## CsNaZnS2 (I-4m2)
TPSS results
energy of formation: -0.96 eV per atom

## Mg2SnZn2Te5 (Imm2)
DFT-PBEsol results
energy of formation: -0.44 eV per atom

## HfV3P2 (I4mm)
DFT-PBEsol results
energy of formation: -0.91 eV per atom

## Hf2ZnCu (P4/mmm)
PET-OMAD-S (machine-learned potential) results
energy of formation: -0.17 eV per atom